Computed values

GeSb2S2Te2 [R3m], sheet, 1 layer
functional: r2SCAN+rVV10
remark: doubtful
ionization potential (IP): 6.27 eV

ordered Hf1.5Ti1.5CN2 [Cm, monoclinic], neutral Ti-site vacancy (next to 3 C and 3 N), supercell of 36 atoms
functional: DFT-PBEsol
N(E) within ~0.4 eV of EF: 0.248 states/eV per atom

InGaO3 [R32, rhombohedral], neutral In-on-Ga antisite defect, 40-atom supercell, referenced to the pure elements
functional: DFT-PBE
formation enthalpy: 0.67 eV

MnCoAl2, (110) film, about 8 Å thick, with In for the outermost Al
functional: DFT-PBEsol
computed VBM–CBM gap: 0.00 eV

Na5C3N6 [Im-3m], H substituting for C, 1 in 6
functional: MACE-MPA-0 (machine-learned potential)
substitution energy: 6.83 eV

TiSiTaC3 [Imm2], neutral C vacancy (next to 2 Si and 2 Ta), 30-atom cell
functional: DFT-PBE
average outward relaxation of the first-neighbor shell around the defect: -0.032 Å
maximum change in position of a host atom: 0.168 Å

ordered SrSe0.5S0.5 (110) [P4/mmm, tetragonal], t_film = 9.3 Å
functional: PBE+D3(BJ)
remark: doubtful: it includes the strain energy of another functional's geometry
γ_surf: 0.54 J/m^2

CaSiTe3 [R3m, rhombohedral], two-dimensional crystal, 1 layer thick
functional: r2SCAN+rVV10
N(E) within ~0.2 eV of EF: 0.630 states/eV per atom

SnMgTiTe4, two-dimensional crystal
functional: DFT-PBE
a-axis lattice constant: 4.110 Å
separation of the outermost nuclei along the surface normal: 11.09 Å

ZrPtSe3Te [P3m1, trigonal]
functional: r2SCAN+rVV10
N(E) within ~0.4 eV of EF: 0.191 states/eV per atom

vanadium diselenide [P-3m1, trigonal], neutral vanadium-site vacancy, 24-atom supercell, Se-rich conditions
functional: PBE+D3(BJ)
formation enthalpy: 1.38 eV

BaScO2I (100) [Cmcm, orthorhombic], t_film = 6.0 Å
functional: HSEsol
computed VBM–CBM gap: 3.36 eV

ordered PbGeSe1.5Te1.5 [Cm, monoclinic]
functional: DFT (LDA)
average Se nearest-neighbor distance: 2.642 Å

ordered Hf0.25Zr0.5Ti0.25N [Pmm2, orthorhombic]
functional: optB88-vdW
N(E) within ~0.4 eV of EF: 0.379 states/eV per atom

MgVSbO6 [Cm, monoclinic]
functional: MS2
remark: doubtful: it includes the strain energy of another functional's geometry
E_f: -2.14 eV atom⁻¹

CuPt-ordered InGaSb2 [R3m], (11-20) surface, 6.7 Å film
functional: DFT-PBEsol
E_vac − EF: 4.61 eV

Ti2CN [R-3m, rhombohedral], O-on-C substitution, dopant: O, 25%
functional: DFT-PBEsol
N(E) within ~0.4 eV of EF: 0.337 states/eV per atom

ferroelectric lithium tantalate (11-20), t_film = 5.1 Å
functional: DFT (LDA)
electron affinity χ: 2.73 eV

ordered ZnSe0.5Te0.25S0.25 [I-42m, tetragonal]
functional: DFT-PBEsol
polycrystalline longitudinal elastic wave velocity vl: 4.396 km/s
transverse sound velocity vt of the polycrystalline aggregate: 2.329 km/s
θD^el: 273.2 K

ordered Cd0.5Zn0.5AlGaO4 [Imm2, orthorhombic]
functional: MACE-MPA-0 (machine-learned potential)
transverse sound velocity vt of the polycrystalline aggregate: 3.530 km/s
θD^el: 531.9 K

NiAs-type manganese antimonide (10-10) [P6_3/mmc, hexagonal], t_film = 7.1 Å
functional: DFT-PBE
E_vac − EF: 4.66 eV

InGaBi2 [R-3m]
functional: DFT-PBE
N(E) within ~0.4 eV of EF: 0.584 states/eV per atom

MgCu2SnTe4 [I-4, tetragonal], neutral Cu-site vacancy (site 2 of 2), supercell of 32 atoms
functional: DFT-PBE
average outward relaxation of the first-neighbor shell around the defect: -0.118 Å
maximum change in position of a host atom: 0.128 Å

scheelite-type lutetium orthovanadate (001), t_film = 8.2 Å
functional: DFT-r2SCAN
ionization potential (IP): 7.76 eV

germanium monosulfide, two-dimensional crystal
functional: r2SCAN+rVV10
ionization potential (IP): 5.33 eV

Sr2MgH6 [P-3m1], (10-10) surface, 14.1 Å film
functional: DFT-PBEsol
γ_surf: 0.75 J/m^2

TiSe [Pnma], (001) surface, 9.3 Å film
functional: DFT-PBE
N(E) within ~0.2 eV of EF: 1.404 states/eV per atom

copper aluminum ditelluride [I-42d, tetragonal]
functional: DFT-HSE06
computed lowest direct bandgap: 2.124 eV
experiment: band gap 2.06 eV

TiSnS2Se2 [P2/m, monoclinic], two-dimensional crystal, thickness of 2 layers
functional: DFT (LDA)
E_vac − EF: 6.06 eV

CsLaS2 [R-3m], P substituting for S, 1 in 14
functional: DFT-PBE
substitution energy: 3.21 eV

In3PSb2 (11-20) [P3m1, trigonal], t_film = 4.5 Å
functional: DFT-PBE
computed lowest direct bandgap: 1.610 eV

SrCuMnAs2 [I-4m2, tetragonal]
functional: SevenNet-l3i5 (machine-learned potential)
remark: doubtful: it relaxed to a cell whose proportions differ from the given one's by over 8%
stiffness matrix element C44: 15.48 GPa
νH: 0.332
polycrystalline longitudinal elastic wave velocity vl: 3.588 km/s
transverse sound velocity vt of the polycrystalline aggregate: 1.801 km/s
θD^el: 219.2 K